NiPtP [P2_1/m] by r²SCAN => resistivity–mean free path product along the worst axis 14.1 ×10⁻¹⁶ Ω m²
ZnGa5Bi [P4/mmm] by r²SCAN => resistivity–mean free path product along the worst axis 9.68 ×10⁻¹⁶ Ω m²
K3NpV2Se6 [C2/m] by r2SCAN+rVV10 => resistivity–mean free path product along the worst axis 240 ×10⁻¹⁶ Ω m², spin polarization P of the electric current 100 %
YZrRh2 [P4/mmm] by r²SCAN => resistivity–mean free path product along the worst axis 11.9 ×10⁻¹⁶ Ω m²
La2Rh4IrB4 [Fmmm] by r²SCAN => resistivity–mean free path product along the worst axis 47.8 ×10⁻¹⁶ Ω m²
Rh2FeSb [I4/mmm] by r²SCAN => resistivity–mean free path product along the worst axis 13.8 ×10⁻¹⁶ Ω m², spin polarization P of the electric current 52 %
Mg2As [I4/mmm] by r²SCAN => resistivity–mean free path product along the worst axis 62.2 ×10⁻¹⁶ Ω m²
Sc6BiAs3P2 [C2/m] by r²SCAN => resistivity–mean free path product along the worst axis 54.8 ×10⁻¹⁶ Ω m²
SnSbSe3 [P2_1/m] by r2SCAN+rVV10 => resistivity–mean free path product along the worst axis 31.2 ×10⁻¹⁶ Ω m²
Sc3WC3 [Cmcm] by r²SCAN => resistivity–mean free path product along the worst axis 39.3 ×10⁻¹⁶ Ω m²
Ba2Pd4AuSb3 [P-4m2] by r²SCAN => resistivity–mean free path product along the worst axis 33.6 ×10⁻¹⁶ Ω m²
Pt3GeBi5 [P31m] by r2SCAN+rVV10 => resistivity–mean free path product along the worst axis 18.5 ×10⁻¹⁶ Ω m²
La3Rh3Ga8 [Immm] by r²SCAN => resistivity–mean free path product along the worst axis 31.3 ×10⁻¹⁶ Ω m²
LaZrNi10 [Pmmm] by r²SCAN => resistivity–mean free path product along the worst axis 20.1 ×10⁻¹⁶ Ω m², spin polarization P of the electric current 13 %
ordered CaMg0.5Zn1.5Au2 [P-4m2] by r²SCAN => resistivity–mean free path product along the worst axis 18.6 ×10⁻¹⁶ Ω m²
V12Rh3Ga [Pmmm] by r²SCAN => resistivity–mean free path product along the worst axis 29.7 ×10⁻¹⁶ Ω m²
NiCuSn2 [P21/m] by r²SCAN => resistivity–mean free path product along the worst axis 16.0 ×10⁻¹⁶ Ω m²
Sr2Ca3Sn4 [P2_1/c] by r²SCAN => resistivity–mean free path product along the worst axis 79.9 ×10⁻¹⁶ Ω m²
HfFeB2 [Pnma] by r²SCAN => resistivity–mean free path product along the worst axis 24.5 ×10⁻¹⁶ Ω m², spin polarization P of the electric current -9 %
RhAuZn2 [P4/mmm] by r²SCAN => resistivity–mean free path product along the worst axis 18.9 ×10⁻¹⁶ Ω m²
Zr3Ag4Zn2 [Cccm] by r²SCAN => resistivity–mean free path product along the worst axis 48.3 ×10⁻¹⁶ Ω m²
Sc3AuZn2 [P4/mmm] by r²SCAN => resistivity–mean free path product along the worst axis 15.5 ×10⁻¹⁶ Ω m²
Cu3S2 [P-42_1m] by r²SCAN => resistivity–mean free path product along the worst axis 30.0 ×10⁻¹⁶ Ω m², spin polarization P of the electric current -2 %
CoNiB [Fdd2] by r²SCAN => resistivity–mean free path product along the worst axis 18.9 ×10⁻¹⁶ Ω m², spin polarization P of the electric current 43 %
CeTh3Bi4 [Cmmm] by r2SCAN+rVV10 => resistivity–mean free path product along the worst axis 20.0 ×10⁻¹⁶ Ω m², spin polarization P of the electric current -7 %
Y6Sb3TeSe2 [C2/m] by r2SCAN+rVV10 => resistivity–mean free path product along the worst axis 25.1 ×10⁻¹⁶ Ω m²
Cu3Si2 [R-3m] by r²SCAN => resistivity–mean free path product along the worst axis 16.4 ×10⁻¹⁶ Ω m²
DyRhZn [Pnma] by r²SCAN => resistivity–mean free path product along the worst axis 27.6 ×10⁻¹⁶ Ω m²
Y2CuAl3 [P3m1] by r²SCAN => resistivity–mean free path product along the worst axis 69.2 ×10⁻¹⁶ Ω m²
Tl3Sr2CeSe6 [C2/m] by r2SCAN+rVV10 => resistivity–mean free path product along the worst axis 67.8 ×10⁻¹⁶ Ω m²
La4IrPt2 [C2/m] by r²SCAN => resistivity–mean free path product along the worst axis 28.0 ×10⁻¹⁶ Ω m²
SrYAl [Cmcm] by r²SCAN => resistivity–mean free path product along the worst axis 100 ×10⁻¹⁶ Ω m², spin polarization P of the electric current -12 %